DFT results

formula & space group & theory & exciton binding energy (lowest direct state) [eV] & refractive index n at 589 nm with electron-hole interaction & experimental value \\
\hline
SiO$_{2}$ & Ama2, orthorhombic & HSE06+BSE & 1.350 & 1.523 & SiO2 (quartz, P3121): refractive index = 1.555 (average index); SiO2 (α-quartz, P3121): exciton binding energy = 0.6 eV (single crystal, approximate, absorption edge minus first exciton peak) \\